bare platinum(111), reaction [C2H5O]* + Ru(tmm)(CO)3 → [C2H5O]Ru(tmm)(CO)2* + CO (Ru(tmm)(CO)3 = tricarbonyl(trimethylenemethane)ruthenium) at a full inhibitor layer of ethanol (bound by EtOH → C2H5O* + ½ H2; 4.2 per nm²), A = 1.67 nm² per cell by r2SCAN+rVV10 (remark: an unconfirmed saddle; the reference layer relaxed to a lower form) => QTAIM charge of the reacting O atom at the transition state -1.15 e, QTAIM charge of the reacting Ru atom at the transition state 0.87 e, QTAIM charge of the reacting C atom at the transition state 1.11 e
SiC (polytype 3C, space group F-43m, dopant Ga, C-site dopant occupancy 3.7%, concentration 1.8×10²¹ cm⁻³), periodic neutral impurities, r2SCAN lattice of the undoped host, spin-orbit coupling neglected by LAK on r2SCAN geometries (remark: not checked against measurements; the valence band edge is ill-defined) => theoretical mean energy of the lowest majority-spin impurity band in the gap (above the valence band edge) 0.43 eV, theoretical bottom of the lowest majority-spin impurity band in the gap (above the valence band edge) -0.05 eV, theoretical top of the lowest majority-spin impurity band in the gap (above the valence band edge) 1.46 eV, occupancy f of the lowest majority-spin impurity band (IB) in the gap 100 %, share on Ga of the lowest majority-spin impurity band in the gap 32 %, share on Ga's neighbors of the lowest majority-spin impurity band in the gap 29 %
perovskite SrTiO3 with 2 Sc for Ti and 1 O vacancy in 8 formula units, lowest arrangement found, stress-free, space group P1 by r2SCAN+rVV10 (remark: not checked against measurements) => Sc-site ECoN 5.9, maximum Sc displacement from the ideal position 0.09 Å, avg. bond distance for Ti 1.927 Å, minimum bond length around Ti 1.839 Å, Ti-site ECoN 5.5, maximum Ti displacement from the ideal position 0.18 Å
gaseous SF5, name: sulfur pentafluoride by ωB97M-V without VV10//ωB97X-D3(BJ) => permanent dipole moment 0.31 D
AlHI* → AlI* + H* on Al/Co-terminated CoAl(110) by harmonic transition-state theory on rev-vdW-DF2 (remark: this method missed its lab check on barriers) => base-10 logarithm of the per-site reverse rate constant in s⁻¹ at 300 °C and unit coverages 11.6
the gas-phase dissociative ionization e⁻ + SiH(OSiH3) → SiH + SiH3O⁺ (rearranged) + 2 e⁻ by PBE0-D3(BJ)//ωB97X-D3(BJ) (remark: not checked against measurements) => 0 K thermochemical threshold energy 11.36 eV
aqueous [Sn(C6H4O2)(H2O)2], distorted seesaw, singlet, ligand bound by 2 phenolic O; ligand, in any protonation state: catecholate by ωB97M-V/SMD//B3LYP-D4 with no outer waters => q_IAO(Sn) 1.11 e, intrinsic atomic orbital charge on the catecholate ligand -1.32 e, mean q_IAO per H₂O ligand 0.10 e, q_IAO(most positive H) 0.423 e
silicon, Te_{Si}-Va_{Si} pair, total magnetic moment 1 μB for q = +1 and 2 μB for q = 0 by HSE06 (remark: the spin is unsure; the carrier changes its orbital on the way; such barriers missed their lab check, and real ones can be far lower) => Marcus barrier for electron capture in charge state +1 0.17 eV, Marcus barrier for valence-band hole capture by the 0 charge state 0.08 eV
an adlayer of CH on Al-terminated θ-CuAl2(001), 1.46 nm² cell by r2SCAN+rVV10//rev-vdW-DF2 (remark: not checked against measurements; the surface itself rearranges) => average formation energy per adsorbed species at 9.6 per square nanometre, relative to CH₄ and H₂ in the gas phase 1.11 eV
the gas-phase reaction Zn(iPr)2 → Zn(iPr) + iPr by ωB97M-V//PBE0-D3(BJ) (remark: this method missed its lab check) => BDE_298 248.1 kJ/mol, Gibbs free energy change of the reaction at 298 K and 1 bar 192 kJ/mol, Gibbs free energy change of the reaction at 500 K and 1 bar 152 kJ/mol, Gibbs free energy change of the reaction at 700 K and 1 bar 112 kJ/mol
bare tungsten(110), MoCl5 adsorbed on a full inhibitor layer of butanethiol (bound by BuSH → C4H9* + S* + ½ H2; 2.7 per nm²), A = 1.48 nm² per cell by r2SCAN+rVV10 (remark: not checked against measurements; the inhibitors move aside, over an unknown barrier) => energy change on adsorption of the intact molecule (negative if bound) -4.54 eV
Σ39 (111) twist grain boundary in fcc Rh by r2SCAN + Landauer transport (remark: this method missed its lab check) => Sharvin-corrected specific resistance 0.293 fΩ m², average electron reflection coefficient 39.3 %, area-normalised Landauer conductance, G/A 1.340 ×10¹⁵ S/m²
CFC(O)O* on Cu(111) by rev-vdW-DF2 (remark: this method missed its lab check) => formation energy (gas-phase reference states: H₂O, CH₄, HF, H₂) 5.22 eV
amorphous phase of In-Ga-Zn-O with 3:1:1 cation stoichiometry, O atom (bonded to 4 In; 2.90 Å from the defect) at interstitial H (charge +1; as a hydroxyl; nearest metals In at 2.5 Å, Ga at 2.6 Å, In at 2.7 Å, In at 2.7 Å and In at 2.8 Å) by r²SCAN (remark: such values missed their lab check; a learned potential made the glass) => oxygen-17 quadrupolar coupling C_Q -3.09 MHz, η (EFG) 0.50
β-Si3N4(0001) with 6.0 OH and 6.0 NH per nm², carrying the product of Ru(dmbd)(CO)3 → Ru(dmbd)(CO)2* + CO, reaction Ru(dmbd)(CO)2* + H2 → Ru(dmbd)(CO)2(H2) (which leaves the surface), 1.50 nm² cell, gas at 10 Pa by transition-state theory on rev-vdW-DF2//r2SCAN+rVV10 (remark: not checked against measurements; the saddle may be that of another motion; the slab has a lower form) => log10 of the site-normalized net reaction rate in s⁻¹ at 150 °C, with competing channels neglected -0.5, log10 of the site-normalized net reaction rate in s⁻¹ at 250 °C, with competing channels neglected 0.4, log10 of the site-normalized net reaction rate in s⁻¹ at 350 °C, with competing channels neglected 1.1, log10 of the site-normalized net reaction rate in s⁻¹ at 450 °C, with competing channels neglected 1.6
RuCp2 adsorbed on Ru(0001) precovered with 10.1 O per nm², in-plane cell area 1.59 nm² by r2SCAN+rVV10//rev-vdW-DF2 (remark: the same calculation in rev-vdW-DF2 missed its lab check on clean surfaces; includes a transfer of charge that depends on the cell, and is probably overstated) => adsorption energy E_ads (negative = bound) -0.96 eV
CH₂N adsorbed on NiAl(110) exposing both Al and Ni atoms by rev-vdW-DF2 (remark: this method missed its lab check) => formation energy relative to CH₄(g), NH₃(g) and H₂(g) 1.21 eV
the reaction H2* → 2 H* on Ni/Si-terminated NiSi(111) by r2SCAN+rVV10//rev-vdW-DF2 (remark: the same calculation in rev-vdW-DF2 missed its lab check) => intrinsic activation energy of the surface step, from the adsorbed reactant 0.09 eV, energy of the activated complex relative to the reactant in the gas phase 0.03 eV
isolated Ru_ad on Ir(111) (biaxial tension, ε = 1.5%) by transition-state theory on r2SCAN+rVV10 (remark: not checked against measurements; functionals disagree on its spin) => adatom hop rate per path along the easy diffusion direction at 25 °C 2.6e+07 s⁻¹, adatom hop rate per path along the easy diffusion direction at 100 °C 2.6e+08 s⁻¹, adatom hop rate per path along the easy diffusion direction at 250 °C 3.6e+09 s⁻¹, adatom hop rate per path along the easy diffusion direction at 400 °C 1.5e+10 s⁻¹
gaseous BBr3(PMe3), name: tribromo(trimethylphosphine)boron by binary-encounter-Bethe (BEB) theory on Hartree-Fock orbitals with an ωB97M-V threshold (remark: not checked against measurements) => 10 eV total electron ionisation (EI) cross-section 0.136 Å², 12 eV total electron ionisation (EI) cross-section 1.62 Å², 15 eV total electron ionisation (EI) cross-section 4.79 Å², 20 eV total electron ionisation (EI) cross-section 10.7 Å², 30 eV total electron ionisation (EI) cross-section 18.6 Å², 50 eV total electron ionisation (EI) cross-section 24.6 Å²
LiF (100) surface, reaction Li* + F* + H(Me2amd)(g) → Li(Me2amd)* + HF(g) (Me2amd = N,N'-dimethylacetamidinate) at a top Li atom (originally bonded to 5 F), surface area of 1.18 nm² per cell by HSE06-D3(BJ)//r2SCAN+rVV10 (remark: not checked against measurements) => reaction energy for uptake of the ligand 1.93 eV
amorphous phase of In-Ga-Zn-O with 1:2:1 cation stoichiometry, In atom (bonded to 5 O at 2.08 to 2.18 Å), undefected host, quenched structure no. 3 by r²SCAN (remark: such values missed their lab check, which had only other elements; a learned potential made the glass) => ¹¹⁵In nuclear quadrupole coupling constant (C_Q) 288 MHz, η (EFG) 0.39
ruthenium aluminide (Pm3̄m, no. 221), S_{Ru} center by r²SCAN (remark: not checked against measurements) => relative formation energy of S (most stable site = 0) under extreme Ru-rich conditions, at which a native defect forms at no energy cost 2.13 eV, relative formation energy of S (most stable site = 0) under extreme Al-rich conditions, at which a native defect forms at no energy cost 0.23 eV, relative formation energy of S (most stable site = 0) at chemical potentials midway between the two limits 1.18 eV
bare AlN(10-10), band of the Mo-O stretch of O bonded to Mo (one mode per cell) at the reacting site after the step MoO2Cl2 → MoO2Cl* + Cl*, in-plane cell area of 0.9 nm² by r2SCAN+rVV10 (remark: the product may have lower forms) => mean length of the bonds involved in the stretch 1.675 Å, Cartesian IFC between the bonded atoms in the bond direction 51.0 eV/Å²